Pm-3m BaZrO3(100) on R-3m Ba3V2O8(0001) by r2SCAN+rVV10 => work of separation 0.867 J/m^2, d_min (film–substrate) 2.18 Å, dipole potential step across the interface 2.21 eV
orthorhombic ZnSb(001) with a trigonal HfSe2(0001) overlayer by r2SCAN+rVV10 => work of separation 0.274 J/m^2, d_min (film–substrate) 3.59 Å, dipole potential step across the interface 0.573 eV
orthorhombic Sr2PdO3(101) with a trigonal MgBr2(0001) overlayer by r2SCAN+rVV10 => work of separation 0.284 J/m^2, d_min (film–substrate) 3.29 Å, dipole potential step across the interface 0.0653 eV
P63/mmc TaS2(0001) on R-3 Mo3Te4(10-11) by r2SCAN+rVV10 => work of separation 0.353 J/m^2, d_min (film–substrate) 2.83 Å, contact potential Vc 1.12 eV